Simulation summary

ωB97M-V//ωB97X-D3(BJ) gives dissociative ionization of gaseous IrBr(CO)$_{2}$ into Ir(CO)$_{2}$ + Br⁺ + 2 e⁻ by electron impact (remark: not checked against measurements; includes a large, rough spin-orbit shift) a thermochemical threshold energy at 0 K of 14.88 eV.
ωB97M-V//ωB97X-D3(BJ) predicts that the gas-phase dissociative ionization e⁻ + AlMe2(OMe) → AlMe2 + OCH3⁺ (rearranged) + 2 e⁻ (remark: not checked against measurements) has a thermochemical threshold energy at 0 K of 12.21 eV.
r2SCAN-D4//ωB97X-D3(BJ) gives dissociative electron attachment to gas-phase SiF$_{3}$(NCO) yielding F⁻ and SiF$_{2}$(NCO) (remark: not checked against measurements) a thermochemical threshold energy at 0 K of 3.54 eV.
CCSD(T)//ωB97X-D3(BJ) gives the gas-phase dissociative electron attachment e⁻ + SiH2MeCl → SiHMeCl + H⁻ (remark: not checked against measurements) a thermochemical threshold energy at 0 K of 3.23 eV.
r2SCAN-D4//ωB97X-D3(BJ) gives gas-phase dissociative attachment (e + SiH(NiPr$_{2}$) → NiPr$_{2}$ + SiH⁻) (remark: not checked against measurements) a thermochemical threshold energy at 0 K of 2.33 eV.
PBE0-D3(BJ)//ωB97X-D3(BJ) gives dissociative electron attachment to gas-phase SbCl$_{2}$ yielding Cl⁻ and SbCl (remark: not checked against measurements) a thermochemical threshold energy at 0 K of -0.27 eV.
PBE0-D3(BJ)//ωB97X-D3(BJ) gives the gas-phase dissociative ionization e⁻ + IrF2(OH) → IrF(OH) + F⁺ + 2 e⁻ (remark: not checked against measurements) a thermochemical threshold energy at 0 K of 20.87 eV.
PBE0-D3(BJ)//ωB97X-D3(BJ) predicts that the gas-phase ion-pair formation e⁻ + IrOI → IrO⁺ + I⁻ + e⁻ (remark: not checked against measurements; a ground state's spin is unsure) has a thermochemical threshold energy at 0 K of 9.12 eV.